Simulation summary

We ran r2SCAN+rVV10 on AgCl₆Rb₂Rh (P-3m1, #164) and found that its density ρ is 3.70 g/cm3, its decomposition energy ΔEd (compound minus competing phases) is 21 meV/atom and its cohesive energy Ec is 3.31 eV/atom.
We ran r²SCAN on Al₂GeN₄Zn (I-42m, #121) and found that its density ρ is 4.73 g/cm3, its decomposition energy ΔEd (compound minus competing phases) is 9 meV/atom and its cohesive energy Ec is 4.93 eV/atom.
When ZnTeO3 (Pbca) is calculated with r²SCAN, the density ρ is 5.56 g/cm3, the decomposition energy ΔEd (compound minus competing phases) is 0 meV/atom and the cohesive energy Ec is 3.78 eV/atom. When it is measured, the density is 5.31 g/cm³ (experimental, not X-ray density).
We ran r2SCAN+U on Mo₃Ni₂O₈ (P6₃mc, #186) and found that its density ρ is 6.23 g/cm3 and its decomposition energy ΔEd (compound minus competing phases) is 127 meV/atom.
We ran r²SCAN on CHf₂O (R-3m, #166) and found that its density ρ is 13.09 g/cm3, its decomposition energy ΔEd (compound minus competing phases) is 118 meV/atom, its cohesive energy Ec is 7.68 eV/atom and its Fermi-level density of states is 0.22 per eV per atom.
When InScSe₃ (Cmc2₁, #36) is calculated with r2SCAN+rVV10, the density ρ is 5.15 g/cm3, the decomposition energy ΔEd (compound minus competing phases) is 62 meV/atom and the cohesive energy Ec is 4.24 eV/atom.
When full-Heusler AlFe₂V is calculated with r²SCAN, the density ρ is 6.96 g/cm3, the decomposition energy ΔEd (compound minus competing phases) is -43 meV/atom and the cohesive energy Ec is 4.66 eV/atom.
We ran r²SCAN on Ca₂In₃Ni₄ (Cmce, #64) and found that its density ρ is 6.68 g/cm3, its decomposition energy ΔEd (compound minus competing phases) is 83 meV/atom, its cohesive energy Ec is 3.58 eV/atom and its Fermi-level density of states is 0.62 per eV per atom.
When CaMn₄Si₄Zr (P4/mmm, #123) is calculated with r²SCAN, the density ρ is 5.03 g/cm3, the decomposition energy ΔEd (compound minus competing phases) is 45 meV/atom, the cohesive energy Ec is 4.45 eV/atom and the Fermi-level density of states is 0.36 per eV per atom.
We ran r²SCAN on Ca3Au (Pnma) and found that its density ρ is 4.00 g/cm3, its decomposition energy ΔEd (compound minus competing phases) is 1 meV/atom, its cohesive energy Ec is 2.92 eV/atom and its Fermi-level density of states is 0.87 per eV per atom.
We ran r2SCAN+rVV10 on Ag₂Se (Pnma, #62) and found that its density ρ is 8.16 g/cm3, its decomposition energy ΔEd (compound minus competing phases) is 12 meV/atom and its cohesive energy Ec is 3.11 eV/atom. Experimentally, Ag2Se (P212121) has a cohesive energy of 2.91 eV per atom (heats of formation). Experimentally, Ag2Se (orthorhombic, P212121) has a density of 8.2 g/cm³.
We ran r2SCAN+rVV10 on Ba₁₀Bi₇Nb₃O₃₀ (P-1, #2) and found that its density ρ is 7.50 g/cm3, its decomposition energy ΔEd (compound minus competing phases) is 10 meV/atom and its cohesive energy Ec is 5.41 eV/atom.
We ran r2SCAN+rVV10 on AsBiHg (P3m1, #156) and found that its density ρ is 9.79 g/cm3, its decomposition energy ΔEd (compound minus competing phases) is 84 meV/atom, its cohesive energy Ec is 2.06 eV/atom and its Fermi-level density of states is 0.27 per eV per atom.
We ran r2SCAN+rVV10 on Bi₃In₂Rb₃ (Cmcm, #63) and found that its density ρ is 6.05 g/cm3, its decomposition energy ΔEd (compound minus competing phases) is 14 meV/atom, its cohesive energy Ec is 2.36 eV/atom and its Fermi-level density of states is 0.06 per eV per atom.
We ran r²SCAN on Al₈Fe₄Sm (I4/mmm, #139) and found that its density ρ is 5.10 g/cm3, its decomposition energy ΔEd (compound minus competing phases) is -26 meV/atom and its Fermi-level density of states is 0.51 per eV per atom.
When pyrite-type GeN₂ is calculated with r²SCAN, the density ρ is 6.49 g/cm3, the decomposition energy ΔEd (compound minus competing phases) is 315 meV/atom and the cohesive energy Ec is 4.27 eV/atom.
We ran r²SCAN on Ba3O2Br (P21/m) and found that its density ρ is 4.27 g/cm3, its decomposition energy ΔEd (compound minus competing phases) is 36 meV/atom, its cohesive energy Ec is 4.67 eV/atom and its Fermi-level density of states is 0.21 per eV per atom.
When Hf3CBi (Cmcm) is calculated with r2SCAN+rVV10, the density ρ is 13.53 g/cm3, the decomposition energy ΔEd (compound minus competing phases) is -4 meV/atom, the cohesive energy Ec is 6.68 eV/atom and the Fermi-level density of states is 0.42 per eV per atom.
When Na₂PtSr₃ (Cmmm, #65) is calculated with r²SCAN, the density ρ is 3.34 g/cm3, the decomposition energy ΔEd (compound minus competing phases) is 24 meV/atom, the cohesive energy Ec is 2.56 eV/atom and the Fermi-level density of states is 0.52 per eV per atom.
When BiSc₂Se (P6₃/mmc, #194) is calculated with vdW-DF-cx, the density ρ is 6.85 g/cm3, the decomposition energy ΔEd (compound minus competing phases) is 15 meV/atom and the Fermi-level density of states is 0.66 per eV per atom.
When Ca₃In₂O₆ (Pbam, #55) is calculated with r²SCAN, the density ρ is 5.06 g/cm3, the decomposition energy ΔEd (compound minus competing phases) is 55 meV/atom and the cohesive energy Ec is 5.11 eV/atom.
When SbTe₄Th₅ (P4/mmm, #123) is calculated with r2SCAN+rVV10, the density ρ is 10.47 g/cm3, the decomposition energy ΔEd (compound minus competing phases) is 13 meV/atom, the cohesive energy Ec is 5.68 eV/atom and the Fermi-level density of states is 0.49 per eV per atom.
When Nb₆PdRh (P4/mmm, #123) is calculated with r²SCAN, the density ρ is 9.41 g/cm3, the decomposition energy ΔEd (compound minus competing phases) is 119 meV/atom, the cohesive energy Ec is 6.15 eV/atom and the Fermi-level density of states is 0.81 per eV per atom.
We ran r²SCAN on HfIr₄Mg₃ (Im-3m, #229) and found that its density ρ is 13.83 g/cm3, its decomposition energy ΔEd (compound minus competing phases) is 23 meV/atom, its cohesive energy Ec is 5.64 eV/atom and its Fermi-level density of states is 0.27 per eV per atom.